Simulation summary

TlAg₂InTe₄ (space group No. 121) by HSE06 hybrid DFT => computed energy band gap 0.17 eV
Dy2BiN (space group P4/nmm) by r2SCAN meta-GGA => density 9.78 g/cm^3, energy relative to competing phases 29 meV atom⁻¹, N(EF) 0.07 per eV per atom
Hf₄Sn₃B₄ (space group No. 187) by r2SCAN meta-GGA => density 10.74 g/cm^3, cohesive energy per atom 6.15 eV/atom, N(EF) 0.15 per eV per atom
Ba₂UO₅ (space group No. 15) by r2SCAN meta-GGA => volume per atom 18.3 Å³ per atom
ScReAl (space group Imma) by DFT (PBEsol) => direction-averaged CLTE (PBEsol, full QHA, T = 300 K) 8.5 ppm/°C, magnitude ratio of negative to positive mode contributions to the CTE at 300 K (PBEsol) 0.0 %
scheelite thorium germanate, temperature: 600 by Boltzmann equation in PET-MAD (on a structure that the potential relaxed and DFT didn't) => average lattice thermal conductivity at 600 K from the Boltzmann transport equation with a machine-learned potential 4.70 W/mK, largest principal value of the lattice thermal conductivity tensor at 600 K (machine learning interatomic potential, phonon BTE) 5.10 W/mK, lowest principal lattice thermal conductivity (LTC) at 600 K from a phonon BTE calculation with a machine learning potential (MLP) 4.00 W/mK, ratio of maximum to minimum directional lattice thermal conductivity at 600 K from the Boltzmann transport equation with a machine learning interatomic potential 1.27, κL,avg (600 K, isotopically pure, BTE, MLIP) 4.80 W/mK, mode-averaged relative phonon linewidth ⟨Γ/ω⟩ (MLFF + BTE, 600 K) 2.8 %
WC-type ZrS (space group P-6m2) by r²SCAN+rVV10 => total magnetic moment per atom 0.00 μB per atom
SbBO₃ (space group No. 7) by rev-vdW-DF2 => total magnetic moment per atom 0.00 μB per atom
MgAl₂SiAs₄ (space group No. 82) by r²SCAN+rVV10 => ε(0) 10.6
Li₄Cd₃ZnP₄ (space group No. 215) by r2SCAN meta-GGA => total magnetic moment per atom 0.00 μB per atom
YFeSi (space group No. 129) by DFT (PBE) => ΔEf -0.65 eV/atom
Rb₂CaBiI (space group No. 129) by rev-vdW-DF2 => ΔEf -1.04 eV/atom